* non-crystalline Ga-Zn oxide of metal composition Ga:Zn = 1:1, O atom (neighbours Ga at 1.80 Å (which has 4 O), Zn at 1.94 Å (5 O), Zn at 1.96 Å (4 O)), pristine, quenched model 2, 1 eV broadening, energies calibrated against the measured ZnO peak: r2SCAN with a full core hole (remark: not checked against measurements; a learned potential made the glass) peak cross-section of the O K-edge absorption (1st of 3 peaks) 0.89 Mb, peak cross-section of the O K-edge absorption (2nd of 3 peaks) 0.68 Mb, peak cross-section of the O K-edge absorption (3rd of 3 peaks) 0.55 Mb
* M-phase (P21/c) Hf0.5Zr0.5O2 (001) film with 6 layers of metal ions and vacuum on both sides, 2×1 lateral cell, Hf and Zr alternating plane by plane, bare surfaces, 2 Sm on Hf sites and 1 O vacancy per 53 Å² cell, dopants in the second cation layer in from the face with the lower vacuum level before doping: one-shot HSE06 on r2SCAN+rVV10 orbitals and geometries (remark: not checked against measurements) solution energy (taking up bixbyite Sm2O3 and giving off monoclinic HfO2) 0.576 eV per Sm
* a-InGaZnO4 (cooling rate 3 K/ps), O atom (bonded to 1 Ga and 2 Zn; 2.78 Å from the defect) at an O vacancy (charge +2; the missing O was bonded to 1 Ga and 2 Zn; nearest metals Zn at 2.2 Å, Ga at 2.7 Å, Zn at 2.8 Å, Zn at 3.0 Å and Ga at 3.5 Å): r²SCAN (remark: not checked against measurements; a learned potential made the glass; includes a lasting rearrangement of the glass; without the cell's charged background, about 0.2 eV higher per unit of positive charge; with the core hole its sign may differ) initial-state O 1s binding-energy shift (relative to its element's mean in the defect-free film) -0.13 eV, initial-state O 1s binding-energy shift (relative to the same atom without the defect) 0.34 eV
* protonolysis reaction VOCl3(g) + H2O2(g) → VO(OOH)Cl2(g) + HCl(g): PBE0-D3(BJ)//ωB97X-D3(BJ) (remark: the same calculation in ωB97M-V missed its lab check on transition metals' reaction enthalpies) reaction enthalpy at 298 K -3.4 kJ/mol
* Mo1 N1 (Pnma, no. 62), B_{i} migration, stable site: B on an N site with the N kicked out, topmost saddle of the 3D hopping network, B next to 2 N: r²SCAN shortest B-N distance 1.43 Å, distance of B from the nearest ideal N site 1.26 Å, length of B's hop 1.23 Å
* reaction Hf(NH2)Cp2* → Hf(NH2)(Cp)* + (Cp)* on Hf/N-terminated HfN(100): rev-vdW-DF2 Hf-C distance in the transition state (breaking bond) 2.95 Å, magnitude of the transition state's imaginary frequency (rigid slab) 76 cm-1, net Bader charge on the adsorbate in the transition state -0.80 e, zero-point correction to the forward barrier 0.04 eV
* C1 W2 (P-31m, no. 162), interstitial vanadium diffusion: optB86b-vdW on r2SCAN geometries (remark: not checked against measurements) migration barrier (within the (001) plane) 1.20 eV, migration barrier (in all three dimensions) 2.11 eV, solution energy at the highest saddle (against bulk V) 4.93 eV
* a single Fe adatom on Au(111): PBEsol (remark: the same calculation in r2SCAN+rVV10 missed its lab check on metal adatoms) adsorption energy from the free atom (negative if bound) -3.399 eV